DFT results

1T-ZrS2 monolayer, free-standing, with one top-side S point vacancy and one Mg atom, adsorbed from above, 47-atom sheet supercell by r2SCAN+rVV10 (remark: the spin state depends on the k-mesh) → ε_HOMO relative to E_vac on the atom's side -4.88 eV, LUMO level, with the atom-side vacuum level as zero -4.78 eV
one Cu adatom on freestanding monolayer h-BN with a single V_B, in-plane lattice expanded by 2% biaxially, relaxed adsorbed position, 71 atoms per periodic cell of the sheet by r2SCAN+rVV10 → ε_HOMO relative to E_vac on the atom's side -5.92 eV, LUMO level, with the atom-side vacuum level as zero -4.47 eV
single Cr atom on bicrystalline freestanding monolayer h-BN, 21.8° tilt boundary, 5-7 ring structure with N-N bonds, adsorbed from above, 96-atom sheet supercell by HSE06+rVV10 on r2SCAN+rVV10 geometries (remark: the cell has a second, opposite boundary) → ε_HOMO relative to E_vac on the atom's side -4.03 eV, LUMO level, with the atom-side vacuum level as zero -2.00 eV
Hf adatom on free-standing single-layer 1H-MoS2 with a 21.8° tilt boundary of 5- and 7-fold rings containing Mo-Mo bonds, relaxed adsorbed position, 120 atoms per periodic cell of the sheet by HSE06+rVV10 on r2SCAN+rVV10 geometries (remark: the cell has a second, opposite boundary) → ε_HOMO relative to E_vac on the atom's side -5.60 eV, LUMO level, with the atom-side vacuum level as zero -4.85 eV
single K atom on suspended h-BN monolayer with a tetravacancy centred on one N whose 6 edge atoms are substituted by O, relaxed adsorbed position, 68 atoms per periodic cell of the sheet by HSE06+rVV10 on r2SCAN+rVV10 geometries → ε_HOMO relative to E_vac on the atom's side -2.13 eV, LUMO level, with the atom-side vacuum level as zero -1.78 eV
one Au atom on substrate-free monolayer 1H-MoTe2 with one vacant Mo site, relaxed adsorbed position, 62 atoms per periodic cell of the sheet by r2SCAN+rVV10 → ε_HOMO relative to E_vac on the atom's side -4.81 eV, LUMO level, with the atom-side vacuum level as zero -4.38 eV
one Cu atom on free-standing pristine monolayer 1H-MoS2, at 2% biaxial tension, where it lands, in a periodic sheet of 81 atoms by HSE06+rVV10 on r2SCAN+rVV10 geometries (remark: the spin state depends on the k-mesh) → ε_HOMO relative to E_vac on the atom's side -4.71 eV, LUMO level, with the atom-side vacuum level as zero -4.39 eV
Cr single atom on defective free-standing 1H-WSe2 monolayer with a seven-atom vacancy (1 W + its 6 Se neighbours), relaxed adsorbed position, 74 atoms per periodic cell of the sheet by HSE06+rVV10 on r2SCAN+rVV10 geometries → ε_HOMO relative to E_vac on the atom's side -5.59 eV, LUMO level, with the atom-side vacuum level as zero -4.87 eV
1T-HfSe2 monolayer, free-standing, with one top-side Se point vacancy and one Cr atom, adsorbed from above, 47-atom sheet supercell by HSE06+rVV10 on r2SCAN+rVV10 geometries → ε_HOMO relative to E_vac on the atom's side -4.86 eV, LUMO level, with the atom-side vacuum level as zero -4.60 eV
single Cs atom on freestanding pristine monolayer HfSe2 in the 1T phase, relaxed adsorbed position, 48 atoms per periodic cell of the sheet by HSE06+rVV10 on r2SCAN+rVV10 geometries (remark: the spin state depends on the k-mesh) → ε_HOMO relative to E_vac on the atom's side -3.73 eV, LUMO level, with the atom-side vacuum level as zero -3.50 eV
one Hf atom on a free-standing 1H-WSe2 monolayer with a top-bottom Se vacancy pair at the closest possible separation, relaxed adsorbed position, 79 atoms per periodic cell of the sheet by r2SCAN+rVV10 → ε_HOMO relative to E_vac on the atom's side -4.82 eV, LUMO level, with the atom-side vacuum level as zero -3.66 eV
isolated Bi atom on a suspended pristine 1H-WS2 monolayer, relaxed adsorbed position, 81 atoms per periodic cell of the sheet by HSE06+rVV10 on r2SCAN+rVV10 geometries → ε_HOMO relative to E_vac on the atom's side -5.50 eV, LUMO level, with the atom-side vacuum level as zero -3.79 eV
single Zn atom on suspended h-BN monolayer with a tetravacancy centred on one N whose 6 edge atoms are substituted by O, relaxed adsorbed position, 68 atoms per periodic cell of the sheet by r2SCAN+rVV10 → ε_HOMO relative to E_vac on the atom's side -5.30 eV, LUMO level, with the atom-side vacuum level as zero -0.99 eV
Fe single atom on free-standing 1L 1T-PtSe2 with one V_Pt, adsorbed from above, 47-atom sheet supercell by HSE06+rVV10 on r2SCAN+rVV10 geometries → ε_HOMO relative to E_vac on the atom's side -6.02 eV, LUMO level, with the atom-side vacuum level as zero -4.79 eV
one Na atom adsorbed on 6% biaxially tensile-strained free-standing pristine monolayer 1H-MoS2, relaxed adsorbed position, 81 atoms per periodic cell of the sheet by r2SCAN+rVV10 (remark: the spin state depends on the k-mesh) → ε_HOMO relative to E_vac on the atom's side -4.72 eV, LUMO level, with the atom-side vacuum level as zero -4.58 eV
single Y atom on freestanding pristine monolayer PtS2 in the 1T phase, relaxed adsorbed position, 48 atoms per periodic cell of the sheet by HSE06+rVV10 on r2SCAN+rVV10 geometries → ε_HOMO relative to E_vac on the atom's side -5.27 eV, LUMO level, with the atom-side vacuum level as zero -4.20 eV
single K atom on freestanding pristine monolayer SnS2 in the 1T phase, relaxed adsorbed position, 48 atoms per periodic cell of the sheet by HSE06+rVV10 on r2SCAN+rVV10 geometries (remark: the spin state depends on the k-mesh) → ε_HOMO relative to E_vac on the atom's side -4.08 eV, LUMO level, with the atom-side vacuum level as zero -3.80 eV
isolated Nb atom on a suspended pristine 1H-WSe2 monolayer, relaxed adsorbed position, 81 atoms per periodic cell of the sheet by HSE06+rVV10 on r2SCAN+rVV10 geometries → ε_HOMO relative to E_vac on the atom's side -4.24 eV, LUMO level, with the atom-side vacuum level as zero -3.23 eV
one Ir atom on a free-standing 1H-MoSe2 monolayer with a top-bottom Se vacancy pair at the closest possible separation, relaxed adsorbed position, 79 atoms per periodic cell of the sheet by r2SCAN+rVV10 → ε_HOMO relative to E_vac on the atom's side -5.13 eV, LUMO level, with the atom-side vacuum level as zero -4.37 eV
Li single atom on defective free-standing 1H-WSe2 monolayer with a seven-atom vacancy (1 W + its 6 Se neighbours), relaxed adsorbed position, 74 atoms per periodic cell of the sheet by r2SCAN+rVV10 → ε_HOMO relative to E_vac on the atom's side -5.19 eV, LUMO level, with the atom-side vacuum level as zero -4.99 eV
one Ca atom on a free-standing 1H-WS2 monolayer with a top-bottom S vacancy pair at the closest possible separation, relaxed adsorbed position, 79 atoms per periodic cell of the sheet by r2SCAN+rVV10 → ε_HOMO relative to E_vac on the atom's side -4.41 eV, LUMO level, with the atom-side vacuum level as zero -3.57 eV
single Fe atom on freestanding pristine monolayer InSe, relaxed adsorbed position, 64 atoms per periodic cell of the sheet by r2SCAN+rVV10 (remark: the spin state depends on the k-mesh) → ε_HOMO relative to E_vac on the atom's side -4.27 eV, LUMO level, with the atom-side vacuum level as zero -4.15 eV
one Co adatom on freestanding perfect h-BN monolayer with the in-plane lattice expanded by 2% biaxially, relaxed adsorbed position, 72 atoms per periodic cell of the sheet by HSE06+rVV10 on r2SCAN+rVV10 geometries → ε_HOMO relative to E_vac on the atom's side -3.93 eV, LUMO level, with the atom-side vacuum level as zero -1.97 eV
1T-PtS2 monolayer, free-standing, with one top-side S point vacancy and one Co atom, adsorbed from above, 47-atom sheet supercell by r2SCAN+rVV10 → ε_HOMO relative to E_vac on the atom's side -6.03 eV, LUMO level, with the atom-side vacuum level as zero -4.76 eV
1T-PtSe2 monolayer, free-standing, with one top-side Se point vacancy and one Cs atom, adsorbed from above, 47-atom sheet supercell by r2SCAN+rVV10 → ε_HOMO relative to E_vac on the atom's side -4.21 eV, LUMO level, with the atom-side vacuum level as zero -3.86 eV
W single atom on free-standing 1L 1T-PtSe2 with one V_Pt, adsorbed from above, 47-atom sheet supercell by HSE06+rVV10 on r2SCAN+rVV10 geometries → ε_HOMO relative to E_vac on the atom's side -5.70 eV, LUMO level, with the atom-side vacuum level as zero -4.36 eV
single Au atom on bicrystalline freestanding monolayer h-BN, 21.8° tilt boundary, 5-7 ring structure with N-N bonds, adsorbed from above, 96-atom sheet supercell by r2SCAN+rVV10 (remark: the cell has a second, opposite boundary) → ε_HOMO relative to E_vac on the atom's side -5.27 eV, LUMO level, with the atom-side vacuum level as zero -3.84 eV
one Ni atom adsorbed on 2% biaxially tensile-strained free-standing pristine monolayer 1H-WSe2, relaxed adsorbed position, 81 atoms per periodic cell of the sheet by HSE06+rVV10 on r2SCAN+rVV10 geometries → ε_HOMO relative to E_vac on the atom's side -5.61 eV, LUMO level, with the atom-side vacuum level as zero -3.89 eV
one Au atom on free-standing monolayer 1H-WSe2 with one Se vacancy in the upper face, where it lands from above, in a periodic sheet of 80 atoms by r2SCAN+rVV10 → ε_HOMO relative to E_vac on the atom's side -4.36 eV, LUMO level, with the atom-side vacuum level as zero -4.03 eV
one Ta atom on substrate-free monolayer 1H-MoSe2 with one vacant Mo site, relaxed adsorbed position, 80 atoms per periodic cell of the sheet by HSE06+rVV10 on r2SCAN+rVV10 geometries → ε_HOMO relative to E_vac on the atom's side -5.79 eV, LUMO level, with the atom-side vacuum level as zero -5.36 eV
one tungsten atom on an unsupported, defect-free hexagonal bilayer of SiO2, relaxed adsorbed position, 84 atoms per periodic cell of the sheet by HSE06+rVV10 on r2SCAN+rVV10 geometries → ε_HOMO relative to E_vac on the atom's side -4.76 eV, LUMO level, with the atom-side vacuum level as zero -2.58 eV
one Ir atom on free-standing monolayer 1H-WS2 with a vacancy of one W and three of its S neighbours (cut from the upper face), where it lands from above, in a periodic sheet of 77 atoms by r2SCAN+rVV10 → ε_HOMO relative to E_vac on the atom's side -5.58 eV, LUMO level, with the atom-side vacuum level as zero -5.24 eV